{"formula": "Hf-Ti-Nb-Ga compound HfTiNbGa", "sg": "P4mm, no. 99", "xc": "r²SCAN", "formation enthalpy [eV atom⁻¹]": -0.3}
{"formula": "Fe₂NiZnC (iron nickel zinc carbide)", "sg": "P4/mmm, no. 123", "case": "up-up-down magnetic order", "xc": "GGA-PBEsol", "magnetization M [μB per atom]": 0.2}
{"formula": "Zr-Pd-In compound ZrPd₅In", "sg": "P4/mmm, no. 123", "xc": "SG4", "remark": "without LO-TO splitting", "top zone-centre optical mode [cm^-1]": 216}
{"formula": "Ga₅Al₃As₈ (gallium aluminum arsenide)", "sg": "Cm, no. 8", "xc": "r²SCAN", "computed direct gap Eg,dir [eV]": 1.281}
{"formula": "TiWPt2Si4", "sg": "P2/m", "xc": "PET-OMat-S (machine-learned potential)", "minimum optical phonon frequency ω_min at the Γ point (imaginary modes negative) [cm^-1]": 76.64}
{"formula": "Pb3F4Br2", "sg": "P-3m1", "xc": "MS2", "effective mass of electrons [m_e]": 0.76}
{"formula": "Y-Fe-Ag-Au compound Y₆Fe₄AgAu", "sg": "I4/mmm, no. 139", "xc": "r²SCAN", "remark": "doubtful: it relaxed to a cell whose proportions differ from the given one's by over 8%", "cell volume per atom [A^3/atom]": 22}
{"formula": "Ti-Re-Ga compound Ti₂ReGa₂", "sg": "P4/mbm, no. 127", "xc": "SCAN", "remark": "doubtful: it includes the strain energy of another functional's geometry", "formation enthalpy [eV atom⁻¹]": -0.5}